Relaxed structures from a DFT study of Pt on Ge's site in Ge (Fd-3m)

They can include metastable forms and reference structures, such as a clean host or a free molecule. Learned potentials proposed many of the starting structures, and made any amorphous part.

A periodic cell (Ge255Pt, charge -1, net moment 1 μB), relaxed in r2SCAN:
256
Lattice="-11.3521 11.3521 11.3521 11.3521 -11.3521 11.3521 11.3521 11.3521 -11.3521" pbc="T T T"
Ge 11.304 11.373 -8.581
Ge 9.932 9.937 -7.117
Ge 14.189 5.675 -5.676
Ge 11.348 8.517 -5.689
Ge 8.512 11.35 -5.693
Ge 7.101 4.257 -4.257
Ge 12.77 4.256 -4.256
Ge 4.258 7.096 -4.252
Ge 9.935 7.097 -4.263
Ge 7.097 9.935 -4.265
Ge 2.808 2.824 -2.77
Ge 8.515 2.836 -2.836
Ge 14.188 2.84 -2.835
Ge 5.689 5.68 -2.84
Ge 11.352 5.678 -2.84
Ge 2.841 8.527 -2.84
Ge 8.52 8.52 -2.844
Ge 5.681 11.358 -2.844
Ge 2.84 14.19 -2.839
Ge 7.095 1.418 -1.415
Ge 4.267 4.276 -1.42
Ge 9.933 4.259 -1.418
Ge 15.608 4.257 -1.415
Ge 1.438 7.105 -1.419
Ge 7.105 7.106 -1.421
Ge 12.77 7.103 -1.425
Ge 4.267 9.943 -1.421
Ge 9.94 9.942 -1.427
Ge 1.42 12.771 -1.418
Ge 7.104 12.778 -1.427
Ge 4.265 15.608 -1.425
Ge 1.419 18.447 -1.415
Ge 1.381 1.462 -1.267
Ge 5.675 2.842 -0.001
Ge 11.352 2.838 0.001
Ge 17.028 2.834 0
Ge 8.518 5.682 0.001
Ge 14.188 5.682 -0.003
Ge 2.944 5.781 -0.001
Ge 0.003 8.513 -0.001
Ge 11.353 8.522 -0.002
Ge 5.725 8.563 -0.001
Ge 2.844 11.356 0.001
Ge 8.536 11.375 -0.004
Ge 0 14.19 0.001
Ge 5.683 14.191 -0.002
Ge 2.844 17.026 -0.003
Pt -0.002 2.838 0.129
Ge 21.215 1.351 1.241
Ge 1.488 4.323 1.237
Ge 1.417 -1.419 1.421
Ge 4.258 1.419 1.42
Ge 9.933 1.414 1.418
Ge 15.606 1.415 1.417
Ge 7.097 4.26 1.417
Ge 12.771 4.262 1.418
Ge 18.446 4.256 1.422
Ge -1.419 7.095 1.42
Ge 9.936 7.103 1.421
Ge 4.33 7.168 1.428
Ge 1.422 9.935 1.417
Ge 7.13 9.968 1.422
Ge 4.264 12.774 1.421
Ge 1.423 15.609 1.418
Ge 8.517 -2.844 2.844
Ge 5.68 0.002 2.834
Ge 11.351 -0.006 2.84
Ge 17.015 -0.013 2.84
Ge 8.515 2.838 2.834
Ge 14.189 2.838 2.834
Ge 19.886 2.79 2.772
Ge 2.815 2.883 2.77
Ge 0.045 5.652 2.768
Ge 5.688 5.688 2.84
Ge 11.352 5.682 2.841
Ge 17.023 5.674 2.834
Ge 2.85 8.526 2.839
Ge 8.523 8.526 2.845
Ge 0 11.353 2.834
Ge 5.688 11.361 2.845
Ge 2.843 14.191 2.841
Ge 0 17.027 2.834
Ge 2.836 19.862 2.834
Ge 4.256 -1.418 4.248
Ge 1.4 1.437 4.183
Ge 18.45 1.418 4.236
Ge -1.402 4.238 4.182
Ge 4.251 4.258 4.233
Ge 1.42 7.088 4.232
Ge 7.099 -4.262 4.269
Ge 12.766 -4.266 4.274
Ge 9.934 -1.425 4.265
Ge 15.598 -1.424 4.26
Ge 7.097 1.418 4.255
Ge 12.77 1.42 4.254
Ge 9.934 4.256 4.254
Ge 15.606 4.258 4.255
Ge 7.105 7.1 4.26
Ge 12.769 7.102 4.266
Ge -1.42 9.935 4.255
Ge 4.261 9.943 4.26
Ge 9.937 9.941 4.274
Ge -4.263 12.772 4.265
Ge 1.417 12.772 4.254
Ge 7.103 12.775 4.274
Ge -1.418 15.608 4.254
Ge 4.264 15.608 4.266
Ge 1.419 18.445 4.255
Ge 2.819 0.019 5.631
Ge -0.001 2.838 5.639
Ge -2.819 5.657 5.63
Ge 8.517 -5.68 5.7
Ge 14.18 -5.686 5.702
Ge 5.673 -2.836 5.675
Ge 11.349 -2.847 5.693
Ge 17.025 -2.841 5.676
Ge 8.515 0 5.677
Ge 14.185 0.002 5.675
Ge 5.672 2.842 5.662
Ge 11.352 2.838 5.675
Ge 17.03 2.834 5.663
Ge 2.839 5.677 5.659
Ge 8.518 5.674 5.675
Ge 14.189 5.675 5.676
Ge -5.674 8.512 5.675
Ge 0.004 8.509 5.661
Ge 5.678 8.516 5.676
Ge 11.355 8.524 5.694
Ge -2.838 11.353 5.676
Ge 2.835 11.356 5.675
Ge 8.524 11.362 5.702
Ge -5.685 14.187 5.693
Ge 0 14.19 5.675
Ge 5.685 14.193 5.694
Ge -2.836 17.024 5.675
Ge 7.11 -7.103 7.129
Ge 12.766 -7.1 7.144
Ge 4.254 -4.256 7.094
Ge 9.941 -4.272 7.128
Ge 1.418 -1.407 7.07
Ge 7.093 -1.417 7.094
Ge 12.77 -1.414 7.096
Ge -1.416 1.422 7.071
Ge 4.245 1.42 7.07
Ge 9.933 1.419 7.096
Ge 15.611 1.421 7.089
Ge -4.246 4.256 7.07
Ge 1.415 4.253 7.071
Ge 7.091 4.255 7.088
Ge 12.77 4.256 7.096
Ge -7.094 7.093 7.094
Ge -1.418 7.083 7.07
Ge 4.254 7.092 7.087
Ge 9.933 7.089 7.096
Ge -4.256 9.931 7.094
Ge 1.416 9.929 7.088
Ge 7.093 9.932 7.1
Ge -7.11 12.779 7.127
Ge -1.419 12.771 7.096
Ge 4.251 12.771 7.096
Ge 5.673 -5.673 8.517
Ge 2.833 -2.827 8.502
Ge 8.51 -2.837 8.518
Ge 0 0.006 8.498
Ge 5.665 0.005 8.502
Ge 11.35 0.001 8.517
Ge -2.833 2.839 8.498
Ge 2.832 2.837 8.498
Ge 8.51 2.838 8.512
Ge -5.666 5.671 8.502
Ge -0.001 5.67 8.498
Ge 5.67 5.669 8.508
Ge 11.353 5.675 8.517
Ge -8.511 8.512 8.518
Ge -2.834 8.503 8.502
Ge 2.831 8.508 8.508
Ge 8.51 8.502 8.512
Ge -5.675 11.348 8.518
Ge -0.001 11.348 8.512
Ge 5.663 11.348 8.512
Ge 8.545 -8.5 8.585
Ge 11.337 -5.707 8.584
Ge 7.077 -4.24 9.935
Ge 4.245 -1.408 9.928
Ge 9.932 -1.419 9.937
Ge 1.415 1.423 9.924
Ge 7.086 1.419 9.927
Ge -1.416 4.253 9.924
Ge 4.248 4.25 9.926
Ge 9.93 4.256 9.933
Ge -4.246 7.083 9.928
Ge 1.412 7.086 9.925
Ge 7.084 7.085 9.931
Ge -7.079 9.916 9.935
Ge -1.419 9.925 9.927
Ge 4.247 9.922 9.931
Ge 9.913 9.924 9.934
Ge 1.418 12.769 9.933
Ge 7.085 12.751 9.934
Ge 9.973 -7.133 10.085
Ge 8.507 0.002 11.349
Ge 2.815 5.653 11.349
Ge -2.837 11.346 11.349
Ge 8.492 -5.655 11.358
Ge 5.661 -2.823 11.353
Ge 2.829 0.008 11.352
Ge -0.001 2.838 11.35
Ge 5.668 2.836 11.35
Ge -2.83 5.668 11.352
Ge 8.507 5.672 11.353
Ge -5.662 8.499 11.353
Ge -0.002 8.506 11.35
Ge 5.625 8.464 11.351
Ge 11.348 8.515 11.352
Ge 8.407 11.245 11.353
Ge -8.494 11.331 11.358
Ge 2.834 11.346 11.353
Ge 4.252 -4.252 12.773
Ge 1.416 -1.413 12.776
Ge 7.089 -1.415 12.773
Ge -1.409 1.429 12.778
Ge 4.25 1.421 12.776
Ge 9.928 1.419 12.77
Ge 1.408 4.246 12.778
Ge -4.251 4.255 12.776
Ge 7.087 4.253 12.773
Ge -7.09 7.091 12.773
Ge -1.417 7.088 12.776
Ge 4.221 7.06 12.774
Ge 9.929 7.093 12.769
Ge -4.253 9.928 12.773
Ge 1.415 9.925 12.773
Ge 7.021 9.859 12.78
Ge 2.835 -2.833 14.196
Ge 8.515 -2.834 14.186
Ge 0.002 0.006 14.202
Ge 5.67 0.003 14.196
Ge -2.832 2.841 14.202
Ge 2.831 2.835 14.202
Ge 8.509 2.837 14.192
Ge -5.671 5.673 14.196
Ge -0.003 5.67 14.202
Ge 5.663 5.666 14.197
Ge 2.828 8.501 14.197
Ge 8.501 8.501 14.192
Ge 7.096 -4.258 15.6
Ge 4.252 -1.415 15.621
Ge 1.415 1.422 15.631
Ge -1.416 4.253 15.631
Ge 4.248 4.253 15.626
Ge 7.09 7.084 15.612
Ge 2.834 0.003 17.052
Ge 0 2.838 17.063
Ge 1.411 -1.403 18.482
Ge -1.415 1.424 18.496
Ge 0.014 0.033 19.938

A periodic cell (Ge255Pt, charge -1, net moment 3 μB), relaxed in r2SCAN:
256
Lattice="-11.3521 11.3521 11.3521 11.3521 -11.3521 11.3521 11.3521 11.3521 -11.3521" pbc="T T T"
Ge 8.511 8.516 -8.511
Ge 11.332 11.36 -8.522
Ge 8.522 14.171 -8.522
Ge 7.094 7.094 -7.094
Ge 12.771 7.098 -7.096
Ge 9.934 9.929 -7.091
Ge 7.091 12.772 -7.091
Ge 8.512 5.675 -5.674
Ge 14.188 5.677 -5.678
Ge 5.674 8.512 -5.674
Ge 11.35 8.51 -5.671
Ge 8.511 11.35 -5.677
Ge 5.671 14.188 -5.671
Ge 7.092 4.257 -4.256
Ge 12.772 4.257 -4.257
Ge 4.254 7.092 -4.254
Ge 9.933 7.091 -4.253
Ge 7.094 9.932 -4.256
Ge 4.252 12.771 -4.252
Ge 8.51 2.837 -2.837
Ge 14.193 2.84 -2.837
Ge 5.669 5.671 -2.833
Ge 11.352 5.673 -2.835
Ge 2.833 8.507 -2.832
Ge 8.512 8.512 -2.837
Ge 5.673 11.35 -2.836
Ge 2.834 14.19 -2.834
Ge 7.088 1.42 -1.417
Ge 12.773 1.421 -1.417
Ge 18.462 1.419 -1.418
Ge 1.382 1.455 -1.382
Ge 4.24 4.256 -1.418
Ge 9.93 4.255 -1.417
Ge 15.615 4.256 -1.417
Ge 1.417 7.078 -1.417
Ge 7.091 7.094 -1.419
Ge 12.771 7.095 -1.419
Ge 4.255 9.93 -1.418
Ge 9.933 9.933 -1.42
Ge 1.417 12.768 -1.417
Ge 7.095 12.771 -1.42
Ge 4.256 15.61 -1.418
Ge 1.417 18.453 -1.418
Ge 8.51 0 -0.001
Ge 14.193 0.001 0.002
Ge 19.873 0.008 0.019
Pt 0.001 2.838 -0.001
Ge 5.664 2.837 0.001
Ge 11.351 2.838 0
Ge 17.039 2.838 0
Ge 2.83 5.668 0.02
Ge 8.51 5.675 0.002
Ge 14.193 5.675 -0.002
Ge -0.001 8.502 0.001
Ge 5.68 8.518 0.002
Ge 11.351 8.514 0
Ge 2.836 11.348 0.002
Ge 8.517 11.355 0
Ge 0 14.19 0
Ge 5.675 14.19 0
Ge 2.837 17.031 -0.001
Ge 0 19.877 0
Ge 1.418 -1.403 1.419
Ge 7.092 -1.419 1.42
Ge 12.772 -1.419 1.419
Ge 4.24 1.419 1.419
Ge 9.93 1.42 1.418
Ge 15.615 1.42 1.418
Ge -1.382 1.457 1.381
Ge 1.381 4.22 1.382
Ge 7.088 4.255 1.418
Ge 12.773 4.255 1.417
Ge -1.419 7.079 1.419
Ge 4.261 7.099 1.418
Ge 9.931 7.094 1.419
Ge 1.417 9.926 1.419
Ge 7.099 9.937 1.419
Ge -1.418 12.769 1.418
Ge 4.256 12.77 1.419
Ge 1.417 15.611 1.417
Ge -1.418 18.454 1.418
Ge 2.833 -2.832 2.833
Ge 8.513 -2.837 2.838
Ge 14.188 -2.84 2.84
Ge 5.669 0.005 2.834
Ge 11.352 0.003 2.835
Ge 17.03 -0.003 2.841
Ge 8.51 2.839 2.838
Ge 14.193 2.836 2.837
Ge 2.83 2.857 2.831
Ge 0.018 5.668 2.831
Ge 5.674 5.678 2.841
Ge 11.351 5.672 2.835
Ge -2.834 8.508 2.834
Ge 2.84 8.512 2.841
Ge 8.514 8.515 2.839
Ge 0.001 11.349 2.838
Ge 5.677 11.353 2.839
Ge -2.835 14.19 2.835
Ge 2.834 14.189 2.835
Ge -0.002 17.031 2.837
Ge 1.418 1.42 4.241
Ge -1.419 4.256 4.242
Ge 7.094 -4.257 4.257
Ge 12.77 -4.259 4.261
Ge 4.254 -1.417 4.255
Ge 9.933 -1.415 4.254
Ge 15.608 -1.42 4.258
Ge 7.092 1.418 4.257
Ge 12.772 1.419 4.257
Ge 4.261 4.256 4.262
Ge 9.932 4.256 4.257
Ge 15.612 4.257 4.256
Ge -4.255 7.092 4.255
Ge 1.417 7.099 4.262
Ge 7.095 7.095 4.258
Ge 12.771 7.09 4.252
Ge -1.42 9.93 4.257
Ge 4.257 9.934 4.258
Ge 9.932 9.934 4.26
Ge -4.253 12.771 4.253
Ge 1.417 12.77 4.257
Ge 7.095 12.771 4.26
Ge -1.419 15.61 4.257
Ge 4.252 15.609 4.253
Ge 8.511 -5.674 5.678
Ge 14.184 -5.681 5.683
Ge 5.674 -2.836 5.674
Ge 11.35 -2.834 5.672
Ge 2.833 0.005 5.67
Ge 8.513 0 5.675
Ge 14.188 -0.002 5.679
Ge 0 2.838 5.665
Ge 5.681 2.84 5.681
Ge 11.352 2.837 5.676
Ge -2.834 5.672 5.671
Ge 2.84 5.678 5.675
Ge 8.515 5.676 5.678
Ge 14.191 5.675 5.674
Ge -5.675 8.512 5.674
Ge 0.002 8.519 5.681
Ge 5.677 8.516 5.678
Ge 11.353 8.509 5.671
Ge -2.838 11.351 5.675
Ge 2.838 11.354 5.678
Ge 8.518 11.357 5.683
Ge -5.672 14.188 5.672
Ge -0.001 14.19 5.677
Ge 5.671 14.192 5.671
Ge 12.769 -7.097 7.112
Ge 4.256 -4.256 7.095
Ge 9.934 -4.253 7.091
Ge 1.418 -1.418 7.092
Ge 7.094 -1.419 7.095
Ge 12.771 -1.423 7.097
Ge -1.418 1.42 7.089
Ge 4.256 1.419 7.093
Ge 9.933 1.417 7.096
Ge -4.256 4.257 7.092
Ge 1.418 4.256 7.089
Ge 7.099 4.256 7.1
Ge 12.77 4.258 7.096
Ge -7.095 7.094 7.095
Ge -1.419 7.094 7.093
Ge 4.257 7.096 7.097
Ge 9.933 7.098 7.096
Ge -4.257 9.932 7.095
Ge 1.418 9.938 7.1
Ge 7.097 9.935 7.098
Ge 12.769 9.928 7.091
Ge -7.091 12.772 7.091
Ge -1.421 12.772 7.096
Ge 4.259 12.771 7.097
Ge 7.09 15.607 7.091
Ge 8.521 -8.496 8.523
Ge 5.677 -5.674 8.512
Ge 11.332 -5.684 8.523
Ge 2.836 -2.836 8.513
Ge 8.511 -2.84 8.513
Ge -0.002 0.001 8.511
Ge 5.674 0.001 8.513
Ge 11.35 -0.004 8.516
Ge -2.837 2.836 8.511
Ge 2.837 2.84 8.511
Ge 8.517 2.837 8.518
Ge -5.674 5.674 8.513
Ge 0.001 5.675 8.511
Ge 5.678 5.677 8.516
Ge 11.353 5.679 8.515
Ge -8.512 8.515 8.512
Ge -2.837 8.512 8.514
Ge 2.839 8.516 8.516
Ge 8.519 8.52 8.519
Ge -5.678 11.35 8.512
Ge -0.001 11.356 8.518
Ge 5.681 11.357 8.519
Ge -8.522 14.171 8.522
Ge 7.09 -4.253 9.935
Ge 4.252 -1.414 9.933
Ge 9.933 -1.426 9.935
Ge 1.417 1.421 9.931
Ge 7.095 1.418 9.934
Ge -1.418 4.255 9.931
Ge 4.256 4.257 9.933
Ge 9.934 4.259 9.935
Ge -4.253 7.09 9.934
Ge 1.418 7.095 9.933
Ge 7.096 7.098 9.933
Ge -7.091 9.928 9.935
Ge -1.42 9.933 9.934
Ge 4.26 9.934 9.934
Ge 9.933 9.949 9.934
Ge 9.97 -7.133 9.971
Ge 8.521 -5.684 11.334
Ge -8.522 11.359 11.334
Ge 5.671 -2.833 11.35
Ge 2.834 0.004 11.353
Ge 8.514 -0.004 11.352
Ge 0 2.838 11.353
Ge 5.675 2.838 11.353
Ge -2.835 5.672 11.353
Ge 2.834 5.673 11.352
Ge 8.515 5.679 11.354
Ge -5.671 8.509 11.351
Ge 0 8.514 11.353
Ge 5.671 8.509 11.354
Ge 7.11 -7.096 12.771
Ge 4.259 -4.258 12.771
Ge 1.418 -1.419 12.772
Ge 7.095 -1.422 12.772
Ge -1.418 1.42 12.774
Ge 4.256 1.42 12.773
Ge -4.257 4.256 12.772
Ge 1.417 4.255 12.774
Ge 7.095 4.258 12.771
Ge -7.097 7.098 12.771
Ge -1.419 7.094 12.773
Ge 4.252 7.091 12.771
Ge 7.091 9.929 12.77
Ge 5.681 -5.681 14.186
Ge 2.838 -2.84 14.189
Ge 0 0 14.194
Ge 5.677 -0.001 14.189
Ge -2.838 2.839 14.194
Ge 2.836 2.836 14.194
Ge -5.678 5.677 14.189
Ge -0.002 5.675 14.194
Ge 5.673 5.675 14.192
Ge 4.257 -1.42 15.609
Ge 1.417 1.42 15.616
Ge -1.419 4.255 15.616
Ge 4.255 4.257 15.613
Ge 2.84 -0.003 17.03
Ge -0.001 2.837 17.04
Ge -1.419 1.419 18.464
Ge 0.018 0.007 19.874

A periodic cell (Ge255Pt, charge +1, net moment 1 μB), relaxed in r2SCAN:
256
Lattice="-11.3521 11.3521 11.3521 11.3521 -11.3521 11.3521 11.3521 11.3521 -11.3521" pbc="T T T"
Ge 7.093 7.094 -7.094
Ge 12.769 7.103 -7.101
Ge 9.923 9.949 -7.108
Ge 8.52 5.679 -5.681
Ge 14.187 5.679 -5.679
Ge 5.676 8.515 -5.677
Ge 11.354 8.527 -5.687
Ge 8.508 11.354 -5.672
Ge 12.768 4.26 -4.261
Ge 4.259 7.094 -4.256
Ge 9.932 7.103 -4.264
Ge 15.604 7.098 -4.26
Ge 7.092 9.931 -4.253
Ge 7.092 15.608 -4.255
Ge 4.243 12.768 -4.244
Ge 14.184 2.839 -2.841
Ge 5.694 5.684 -2.846
Ge 11.353 5.682 -2.843
Ge 17.021 5.674 -2.836
Ge 2.841 8.514 -2.84
Ge 8.519 8.519 -2.839
Ge 5.674 11.353 -2.836
Ge 2.83 14.193 -2.83
Ge 8.512 14.19 -2.837
Ge 7.103 1.418 -1.42
Ge 1.473 1.5 -1.411
Ge 4.279 4.26 -1.432
Ge 9.934 4.26 -1.422
Ge 15.601 4.255 -1.418
Ge 1.422 7.091 -1.419
Ge 7.104 7.098 -1.419
Ge 12.767 7.098 -1.42
Ge 4.256 9.932 -1.417
Ge 9.935 9.936 -1.418
Ge 1.416 12.769 -1.415
Ge 7.093 12.772 -1.417
Ge 4.255 15.61 -1.417
Ge 1.418 18.452 -1.416
Ge 2.851 0.007 -0.004
Ge 8.519 -0.002 0
Ge 14.184 -0.002 0
Ge 19.851 0.006 0.005
Pt -0.001 2.779 0.001
Ge 5.685 2.838 -0.003
Ge 11.352 2.838 0
Ge 17.018 2.838 0.003
Ge 2.847 5.666 -0.018
Ge 8.519 5.677 0.001
Ge 14.184 5.677 -0.001
Ge -0.001 8.507 0
Ge 5.678 8.512 -0.005
Ge 11.352 8.517 0
Ge 2.837 11.351 0.002
Ge 8.513 11.352 -0.002
Ge -0.001 14.191 0
Ge 5.674 14.191 0.001
Ge 2.838 17.031 0.001
Ge -0.001 19.874 0
Ge 1.407 4.205 1.35
Ge 1.412 -1.397 1.41
Ge 12.767 -1.421 1.42
Ge 18.434 -1.422 1.43
Ge 4.273 1.412 1.417
Ge 9.934 1.416 1.423
Ge 15.6 1.418 1.421
Ge 7.102 4.255 1.419
Ge 12.769 4.26 1.422
Ge 18.424 4.26 1.433
Ge 4.263 7.092 1.424
Ge 9.936 7.098 1.42
Ge 15.599 7.098 1.419
Ge 1.418 9.93 1.417
Ge 7.095 9.933 1.422
Ge -1.417 12.769 1.415
Ge 4.257 12.772 1.419
Ge 1.42 15.613 1.42
Ge -1.419 18.452 1.417
Ge 2.834 -2.826 2.834
Ge 8.519 -2.843 2.842
Ge 14.186 -2.84 2.838
Ge 19.864 -2.837 2.837
Ge -0.014 0.038 2.807
Ge 5.689 -0.006 2.843
Ge 11.353 -0.006 2.845
Ge 17.014 -0.002 2.843
Ge 2.836 2.819 2.823
Ge 8.519 2.839 2.841
Ge 14.184 2.838 2.841
Ge -0.009 5.637 2.805
Ge 5.682 5.674 2.836
Ge 11.35 5.682 2.844
Ge 17.009 5.684 2.847
Ge -2.842 8.514 2.84
Ge 2.835 8.507 2.833
Ge 8.515 8.515 2.838
Ge 0 11.35 2.835
Ge 5.674 11.35 2.837
Ge -2.831 14.193 2.83
Ge 2.839 14.188 2.839
Ge 0 17.032 2.835
Ge 19.812 2.843 2.878
Ge 4.255 4.263 4.249
Ge 1.422 7.075 4.24
Ge -4.244 12.768 4.244
Ge 7.094 -4.257 4.258
Ge 4.257 -1.416 4.255
Ge 9.932 -1.428 4.266
Ge 15.599 -1.424 4.262
Ge 1.412 1.42 4.252
Ge 7.101 1.418 4.26
Ge 12.767 1.418 4.261
Ge 18.41 1.408 4.288
Ge -1.429 4.252 4.256
Ge 9.935 4.26 4.261
Ge 15.598 4.257 4.263
Ge 7.099 7.098 4.26
Ge 12.771 7.103 4.265
Ge -1.417 9.93 4.254
Ge 4.256 9.931 4.257
Ge 9.934 9.936 4.26
Ge 1.417 12.771 4.254
Ge 7.095 12.772 4.259
Ge -1.416 15.611 4.253
Ge 4.258 15.614 4.26
Ge 14.194 -5.674 5.673
Ge 11.356 -2.852 5.689
Ge 5.676 -2.839 5.677
Ge 2.838 0 5.675
Ge 8.518 -0.004 5.682
Ge 14.185 0 5.68
Ge -0.003 2.838 5.674
Ge 5.674 2.832 5.671
Ge 11.351 2.839 5.68
Ge 17.006 2.843 5.695
Ge -2.842 5.678 5.679
Ge 2.835 5.67 5.673
Ge 8.516 5.679 5.679
Ge 14.183 5.679 5.682
Ge -5.677 8.515 5.677
Ge -0.005 8.5 5.663
Ge 5.675 8.513 5.675
Ge 11.349 8.527 5.687
Ge 2.833 11.348 5.671
Ge -2.834 11.352 5.673
Ge 8.513 11.352 5.678
Ge -5.655 14.195 5.658
Ge 0 14.191 5.673
Ge 5.677 14.184 5.681
Ge 7.096 -7.089 7.103
Ge 9.929 -4.277 7.113
Ge 1.417 -1.416 7.093
Ge 7.094 -1.422 7.096
Ge 12.768 -1.422 7.099
Ge -1.421 1.42 7.095
Ge 4.256 1.42 7.094
Ge 9.934 1.419 7.098
Ge 1.418 4.253 7.095
Ge 7.093 4.261 7.093
Ge 12.767 4.258 7.1
Ge -7.094 7.094 7.094
Ge -1.418 7.091 7.095
Ge 4.257 7.095 7.094
Ge 9.934 7.103 7.102
Ge -4.248 9.928 7.091
Ge 1.419 9.924 7.086
Ge 7.094 9.936 7.098
Ge -7.059 12.76 7.065
Ge -1.416 12.77 7.092
Ge 4.25 12.77 7.093
Ge -4.247 15.609 7.089
Ge 11.36 -5.714 8.547
Ge 2.836 -2.837 8.514
Ge 8.516 -2.845 8.52
Ge 0 0.003 8.514
Ge 5.677 -0.002 8.515
Ge 11.35 -0.002 8.518
Ge 2.84 2.839 8.515
Ge 8.512 2.836 8.513
Ge -5.678 5.677 8.517
Ge 0 5.673 8.514
Ge 5.676 5.678 8.514
Ge 11.351 5.68 8.517
Ge -8.513 8.516 8.516
Ge -2.835 8.512 8.514
Ge 2.832 8.509 8.511
Ge 8.517 8.526 8.519
Ge -0.002 11.346 8.508
Ge 5.662 11.346 8.509
Ge -5.663 11.35 8.509
Ge -8.461 14.196 8.475
Ge -2.833 14.19 8.512
Ge 8.515 14.171 8.53
Ge 7.089 -4.261 9.929
Ge 4.256 -1.419 9.931
Ge 9.933 -1.422 9.936
Ge 1.42 1.419 9.932
Ge 7.094 1.42 9.933
Ge -1.42 4.256 9.932
Ge 4.258 4.258 9.934
Ge 9.931 4.26 9.933
Ge -4.255 7.094 9.931
Ge 1.417 7.092 9.934
Ge 7.097 7.102 9.934
Ge -7.084 9.93 9.923
Ge -1.416 9.931 9.933
Ge 4.249 9.93 9.933
Ge 9.938 9.955 9.943
Ge 1.417 12.768 9.929
Ge 7.078 12.764 9.935
Ge 9.945 -7.147 10.002
Ge 5.669 8.513 11.348
Ge 8.505 -5.687 11.37
Ge 5.673 -2.84 11.358
Ge 2.838 0 11.355
Ge 8.514 -0.001 11.351
Ge -0.001 2.837 11.352
Ge 5.677 2.839 11.352
Ge -2.838 5.675 11.354
Ge 2.837 5.675 11.35
Ge 8.513 5.679 11.352
Ge -5.671 8.513 11.356
Ge -0.001 8.512 11.352
Ge 9.877 -9.853 12.764
Ge 9.929 -4.262 12.772
Ge 1.416 -1.416 12.771
Ge 7.095 -1.42 12.769
Ge -1.422 1.419 12.773
Ge 4.258 1.42 12.77
Ge -4.26 4.258 12.771
Ge 1.419 4.256 12.773
Ge 7.096 4.258 12.769
Ge -7.098 7.102 12.77
Ge -1.418 7.092 12.771
Ge 4.253 7.093 12.774
Ge -4.25 9.93 12.772
Ge 2.832 -2.833 14.191
Ge -0.001 0.003 14.191
Ge 5.677 0.001 14.189
Ge -2.841 2.839 14.19
Ge 2.839 2.837 14.19
Ge -5.678 5.678 14.191
Ge -0.001 5.673 14.191
Ge 5.677 5.677 14.187
Ge 7.092 -4.259 15.609
Ge 4.259 -1.421 15.605
Ge 1.42 1.42 15.609
Ge -1.419 4.253 15.61
Ge 4.259 4.256 15.607
Ge 1.417 7.091 15.61
Ge 2.842 0.002 17.025
Ge 0.002 2.838 17.031
Ge -2.836 5.67 17.032
Ge 1.428 4.253 18.448
Ge 1.428 -1.403 18.461
Ge -1.414 1.42 18.453
Ge 0.012 0.038 19.898
